With phonons at Γ and the response to a field (r2SCAN), we obtain for Ba4Zn4Sn18Ge (I-43m, #217) (temperature: 600, bands: hse06, carriers: holes, doping: 19) a DC dielectric constant specified in the AMSET settings of 39.1 and an effective polar-mode energy E_po of 8 meV.

Calculations on Hg2Se5 (C2, #5) (temperature: 600, bands: hse06, carriers: electrons, doping: 19) with phonons at Γ and the response to a field (r2SCAN+rVV10) yield a DC dielectric constant specified in the AMSET settings of 15.5 and an effective polar-mode energy E_po of 11 meV.

Calculations on MgNb4Se8 (F-43m) (temperature: 600, bands: hse06, carriers: holes, doping: 19) with phonons at Γ and the response to a field (r2SCAN) yield a DC dielectric constant specified in the AMSET settings of 19.7 and an effective polar-mode energy E_po of 23 meV.

With phonons at Γ and the response to a field (r2SCAN), we obtain for BaSn7S8 (Cm) (temperature: 600, bands: hse06, carriers: holes, doping: 19) a DC dielectric constant specified in the AMSET settings of 21.6 and an effective polar-mode energy E_po of 26 meV.

With phonons at Γ and the response to a field (r2SCAN), we obtain for Se2S (P21/c) (temperature: 900, bands: hse06, carriers: electrons, doping: 19) a DC dielectric constant specified in the AMSET settings of 6.0 and an effective polar-mode energy E_po of 7 meV.

Calculations on ordered Hg0.25Cd0.75Sb0.75As0.5P0.75 (P21, #4) (temperature: 600, bands: hse06, carriers: electrons, doping: 19) with phonons at Γ and the response to a field (r2SCAN) yield a DC dielectric constant specified in the AMSET settings of 15.4 and an effective polar-mode energy E_po of 10 meV.

Calculations on ScTeS (P-1, #2) (temperature: 600, bands: hse06, carriers: holes, doping: 19) with phonons at Γ and the response to a field (r2SCAN) yield a DC dielectric constant specified in the AMSET settings of 20.0 and an effective polar-mode energy E_po of 33 meV.

Calculations on Ba4Bi2O (I4mm) with phonons at Γ and the response to a field (r2SCAN+rVV10) yield a DC dielectric constant specified in the AMSET settings of 22.3 and an effective polar-mode energy E_po of 18 meV.

With phonons at Γ and the response to a field (r2SCAN+rVV10), we obtain for SrPb4Se5 (P4/mmm, #123) a DC dielectric constant specified in the AMSET settings of 144.3 and an effective polar-mode energy E_po of 18 meV.

Calculations on sulvanite-type Cu3VTe4 (temperature: 300, bands: hse06, carriers: electrons, doping: 19) with phonons at Γ and the response to a field (r2SCAN+rVV10) yield a DC dielectric constant specified in the AMSET settings of 11.4 and an effective polar-mode energy E_po of 13 meV.

Calculations on PbGa4Ge3Sb4O24 (Pmm2) (temperature: 300, bands: hse06, carriers: electrons, doping: 19) with phonons at Γ and the response to a field (r2SCAN) yield a DC dielectric constant specified in the AMSET settings of 13.7 and an effective polar-mode energy E_po of 68 meV.

Calculations on ordered KGa0.5Al0.5Sn2 (P21, #4) (temperature: 900, bands: hse06, carriers: electrons, doping: 19) with phonons at Γ and the response to a field (r2SCAN) yield a DC dielectric constant specified in the AMSET settings of 20.6 and an effective polar-mode energy E_po of 9 meV.